- perovskite phase of SrCeO3, orthorhombic Pnma, fully relaxed, pseudocubic setting with a ≤ b ≤ c: DFT-PBEsol (remark: the same calculation in PBEsol on the r2SCAN+rVV10 structure missed its lab check) a-axis high-frequency permittivity ε∞ 5.19, ε∞ (E ∥ b) 5.29, optical dielectric constant along the c axis 5.29
- perovskite phase of LaGaO3, orthorhombic Pnma, fully relaxed, pseudocubic setting with a ≤ b ≤ c: DFT (LDA) (remark: the same calculation in PBEsol on the r2SCAN+rVV10 structure missed its lab check) a-axis high-frequency permittivity ε∞ 4.96, ε∞ (E ∥ b) 5.06, optical dielectric constant along the c axis 5.06
- Dy-substituted anatase TiO2 with 2 Dy on the Ti sublattice and 1 vacancy on the O sublattice per 16 f.u., space group P1, fully optimized lattice, most stable atomic arrangement found, axes referred to ideal anatase with a ≤ b: PBEsol on r²SCAN+rVV10 geometries (remark: this method missed its lab check; the anatase cell is probably only metastable) a-axis high-frequency permittivity ε∞ 6.15, ε∞ (E ∥ b) 5.87, optical dielectric constant along the c axis 5.60
- rutile cell of 8 TiO2 formula units with 1 Ti replaced with Zn and 1 O atom removed, stress-free Cm structure, most stable atomic arrangement found, ideal rutile cell setting (a ≤ b): PBEsol on r²SCAN+rVV10 geometries (remark: this method missed its lab check) a-axis high-frequency permittivity ε∞ 6.31, ε∞ (E ∥ b) 6.31, optical dielectric constant along the c axis 7.10
- rutile cell of 16 TiO2 formula units with 2 Ti replaced with Al and 1 O atom removed, (100) epilayer, +1% biaxial strain, most stable atomic arrangement identified, sp. gr. P1, crystallographic axes of ideal rutile: PBEsol on r²SCAN+rVV10 geometries (remark: this method missed its lab check; the rutile cell can't hold a distortion that may lower it) a-axis high-frequency permittivity ε∞ 6.17, ε∞ (E ∥ b) 6.31, optical dielectric constant along the c axis 7.62
- rutile-structured TiO2, (100) film at 0% biaxial strain, space group I212121, the ideal rutile cell's axes: DFT-PBEsol (remark: the same calculation in PBEsol on the r2SCAN+rVV10 structure missed its lab check; its symmetry isn't settled) a-axis high-frequency permittivity ε∞ 7.29, ε∞ (E ∥ b) 7.29, optical dielectric constant along the c axis 8.80
- perovskite SrTiO3 with 1 Ti substituting for Sr and 1 Sr vacancy per 4 formula units, most stable configuration found, fully relaxed, P1 symmetry, pseudocubic a ≤ b ≤ c: DFT-PBEsol (remark: the same calculation in PBEsol on the r2SCAN+rVV10 structure missed its lab check) a-axis high-frequency permittivity ε∞ 5.45, ε∞ (E ∥ b) 5.35, optical dielectric constant along the c axis 4.97
- perovskite-phase SrHfO3 with Sr and O vacancies (1 and 1, respectively, per 8 formula units), lowest in energy of the configurations tested, no applied stress, space group Pm, referred to pseudocubic axes a ≤ b ≤ c: DFT-PBEsol (remark: the same calculation in PBEsol on the r2SCAN+rVV10 structure missed its lab check) a-axis high-frequency permittivity ε∞ 4.31, ε∞ (E ∥ b) 4.33, optical dielectric constant along the c axis 4.20
- perovskite phase of LaAlO3, (001)-oriented film under -1% biaxial strain, space group I4/mcm, pseudocubic setting with a ≤ b: r²SCAN+rVV10 (remark: not checked against measurements; from finite fields, so perhaps 2-3% low) a-axis high-frequency permittivity ε∞ 4.36, ε∞ (E ∥ b) 4.36, optical dielectric constant along the c axis 4.48
- anatase TiO2:Si (1 Si_Ti per 8 f.u.), (101) film coherently strained by 0% in plane, P-42m, crystal frame of undistorted anatase: DFT-PBEsol (remark: the same calculation in PBEsol on the r2SCAN+rVV10 structure missed its lab check) a-axis high-frequency permittivity ε∞ 6.40, ε∞ (E ∥ b) 6.40, optical dielectric constant along the c axis 6.03
- rutile cell of 8 TiO2 formula units with 2 Ti replaced with Al and 1 O atom removed, (110) epilayer, 0% biaxial strain, most stable atomic arrangement identified, sp. gr. Cm, ideal rutile crystal axes chosen so that a ≤ b: PBEsol on r²SCAN+rVV10 geometries (remark: this method missed its lab check) a-axis high-frequency permittivity ε∞ 5.57, ε∞ (E ∥ b) 5.57, optical dielectric constant along the c axis 6.51
- TiO2 (anatase, 8 f.u.) with Ca on 1 of the Ti sites and 2 H in interstitial positions, space group P1, fully optimized lattice, most stable atomic arrangement found, axes referred to ideal anatase with a ≤ b: DFT-PBEsol (remark: the same calculation in PBEsol on the r2SCAN+rVV10 structure missed its lab check) a-axis high-frequency permittivity ε∞ 5.96, ε∞ (E ∥ b) 5.74, optical dielectric constant along the c axis 5.43